Calculated properties

Formula; Case; Method; Remark; Contrib. of named motion to band [%]
β-Si3N4(0001) with NH2 and NH coverages of 6.0 and 6.0 nm⁻²; band of the antisymmetric Si-N stretch of NH bonded to two Si (one mode per cell) at the reacting site after the step N-H* + MoF6 → N-MoF5* + HF, A_cell = 1.5 nm²; r²SCAN+rVV10; "other bonds also changed, which the equation doesn't show; the product may have lower forms; less sure, as it couples to atoms that were held"; 78